First-principles data

rutile tin dioxide, missing O atom, net magnetization 1 μB (q = +1), 0 μB (q = 0) | HSE06 (remark: such barriers missed their lab check, and real ones can be far lower) | classical capture barrier from the configuration-coordinate curves (hole capture at charge 0): 0.58 eV
interfacial Zn in the Mo(110)/Ta-TaN(0001) coincidence interface (Ta-terminated TaN, WC structure type), 1.05 nm² of interface per solute atom, surface cell ratio 15:14, relative rotation 0.4°, residual TaN strain 1.4% / -0.7% | RPBE (remark: the same calculation in r2SCAN missed its lab check; an idealized interface, with no sites tried inside the TaN) | Rice-Wang change in the work of separation per solute atom (negative if embrittling) (solute on the Mo fracture surface): -0.79 eV
GeO2 on (001)-oriented Ge, Ge atom (bonded to 1 O at 1.79 Å and 3 Ge at 2.44 to 2.67 Å; 1.6 Å from the defect's centre; 1.5 Å into the Ge from the interface) at an O vacancy (charge 0; 0.9 Å into the Ge from the interface) in a stack | PBEsol ΔSCF on HSE06 geometries (remark: atoms' shifts narrowly missed their lab check; one small model of the interface) | core-level Ge 2p binding-energy shift (relative to the same atom without the defect): -0.33 eV | initial-state part of the Ge 2p shift (relative to the same atom without the defect): 0.10 eV | final-state (screening) part of the Ge 2p shift (relative to the same atom without the defect): -0.43 eV
transition state in the aqueous cleavage of the Al-N bond of Al(OH)2(H2O)-NHAl(OH)2(H2O) (a cluster model of AlN) by water (helped by NH3), 3 further explicit waters, etchant at 1 mol/L, hydrolysis; at this point: Al-N breaks | B3LYP-D4/C-PCM | Al-N distance (bond to the leaving group): 2.913 Å | magnitude of the imaginary frequency: 112 cm-1